According to DD-PBE0 on HSE06 geometries, Ta on Hf's site next to Y on Zr's site in HfZrO4 (Pc) (polar orthorhombic phase, Hf and Zr in alternate (001) planes, charge +1, spin 1/2, about C1 symmetry, nucleus: Ta with 7 O at 1.92 to 2.26 Å, part of the defect, 4.84 Å from the atom with the most spin) (remark: transition-metal guests' couplings missed their lab check; a lower, rearranged state exists; the isotropic part lacks core polarization) has an axial ¹⁸¹Ta hyperfine coupling b (A∥ = a + 2b) of 0.17 MHz.

According to r²SCAN on HSE06 geometries, Ta on Si's site in zinc-blende SiGe (F-43m) (an ordered alloy, charge -1, spin 1, about Td symmetry, nucleus: Ta with 4 Ge at 2.52 Å, part of the defect and with the most spin) (remark: transition-metal guests' couplings missed their lab check; the orbital term is left out, and may be large; the isotropic part lacks core polarization; in a test radical the isotropic part was over 25% off the all-electron value) has an axial ¹⁸¹Ta hyperfine coupling b (A∥ = a + 2b) of 0.00 MHz.

At the r²SCAN on HSE06 geometries level, an interstitial hydrogen atom next to tantalum replacing hafnium (H_i–Ta_Hf) in hafnium(IV) oxide (Pca21) (charge -3, spin 1/2, about C1 symmetry, nucleus: Ta with 1 H at 1.79 Å and 6 O at 2.11 to 2.35 Å, part of the defect and with the most spin) (remark: transition-metal guests' couplings missed their lab check; the electron may be partly the host's own; the orbital term is left out, and may be large; the isotropic part lacks core polarization; in a test radical the isotropic part was over 25% off the all-electron value) shows an axial ¹⁸¹Ta hyperfine coupling b (A∥ = a + 2b) of 37.6 MHz.

At the DD-PBE0 on HSE06 geometries level, zinc replacing tin next to tantalum replacing tin (Zn_Sn–Ta_Sn) in cassiterite (tin(IV) oxide) (charge 0, spin 1/2, about Cs symmetry, nucleus: Ta with 6 O at 1.86 to 2.09 Å, part of the defect, 4.92 Å from the atom with the most spin) (remark: transition-metal guests' couplings missed their lab check; the isotropic part lacks core polarization) shows an axial ¹⁸¹Ta hyperfine coupling b (A∥ = a + 2b) of 0.08 MHz.

According to PBEsol on HSE06 geometries, a substitutional tantalum atom (Ta_Ge) in diamond-cubic germanium (at the measured lattice, charge -1, spin 1, about Td symmetry, nucleus: Ta with 4 Ge at 2.52 Å, part of the defect and with the most spin) (remark: transition-metal guests' couplings missed their lab check; the orbital term is left out, and may be large; the isotropic part lacks core polarization) has an axial ¹⁸¹Ta hyperfine coupling b (A∥ = a + 2b) of 0.00 MHz.